First-principles data

| Crystal | Symmetry | System | Theory | Result |
|---|---|---|---|---|
| perovskite DyGaO3 | - | (121) facet | r2SCAN+U | specific surface energy 1.46 J m⁻² |
| Li2CaI4 | Cmmm, No. 65 | (110) facet | r2SCAN+rVV10 | ionization potential 6.04 eV |
| LaMnSi | P4/nmm | no spin | DFT (r2SCAN) | volume per atom 20.2 Å³/atom |
| Sn3S4 | C2/m, No. 12 | (201) facet | r2SCAN+rVV10 | specific surface energy 0.22 J m⁻² |